First-principles data

crystal	space group	system	functional	work function [eV]
WPt3	I4/mmm	(100) surface, 5.9 Å film	PBEsol	5.4
tetragonal Mo<sub>2</sub>Co<sub>2</sub>Ni(110) slab	I4/mmm, tetragonal	d<sub>slab</sub> = 3.7 Å	PBEsol	4.5